Computed values

At the HSE06 level, Ca on Hf's site next to Mg on Hf's site in monoclinic HfO2 [P21/c] (remark: the host may rearrange around Ca_Hf–Mg_Hf(-2)) shows a binding energy (positive if they attract) (Ca_Hf(-2) + Mg_Hf(0) → Ca_Hf–Mg_Hf(-2)) of 0.81 eV.